Simulation summary

[r2SCAN with HSE06 band edges] WO3 [P21/c], Bi on the W site, optimal growth conditions for doping, Bi at -2.05 eV and W at -5.96 eV on a chemical-potential scale where the pure elements are 0 (remark: not checked against measurements): E_form at the VBM (q = +3) = 1.72 eV, E_form at the VBM (q = +2) = 2.88 eV, E_form at the VBM (q = +1) = 3.68 eV, E_form at the VBM (q = -1) = 5.61 eV, E_form at the VBM (q = -2) = 8.04 eV, E_form at the VBM (q = -3) = 10.17 eV